Y₂ZnSiN₄ in No. 121 (in the unit cell of ZnY₂GeN₄) was studied in HSE06 hybrid DFT, where its calculated minimum vertical band gap equals 2.616 eV.
Within HSE06 hybrid DFT, zirconium germanate in No. 125 (under biaxial strain of -1% in the (001) plane) is found to have a calculated minimum vertical band gap of 5.503 eV, an E_strain of 3.027 meV atom⁻¹ and a mean in-plane normal stress in the tension-positive convention of -4.806 GPa.
ScAg3As2O8 in C2/m (+0.8% biaxial strain in the (100) plane) was studied in HSE06 hybrid DFT, where its calculated minimum vertical band gap equals 2.888 eV, its E_strain equals 0.507 meV atom⁻¹ and its mean in-plane normal stress in the tension-positive convention equals 0.958 GPa.
ordered Cs₂Cd₀.₅Zn₀.₅Ge in No. 12 (under biaxial strain of +1.5% in the (001) plane) was studied in r2SCANh, where its calculated minimum vertical band gap equals 0.954 eV.